| Formula | Space group | Method | Theoretical minimum direct band gap [eV] | Theoretical band-gap energy (incl. SOC) [eV] |
|---|---|---|---|---|
| rhombohedral BaHgO2 | R-3m | HSE06 | 3.99 | 3.91 |